Computed values

Task: estimate the ωB97M-V//ωB97X-D3(BJ) result for the CFBr + F channel of gas-phase CF₂Br dissociation (remark: not checked against measurements).
Answer: bond dissociation energy at 0 K 3.99 eV

Task: estimate the CCSD(T)//ωB97X-D3(BJ) result for the dissociation of gaseous CH₂=CHCN into CHCHCN and H (parent molecule: acrylonitrile) (remark: not checked against measurements).
Answer: bond dissociation energy at 0 K 4.83 eV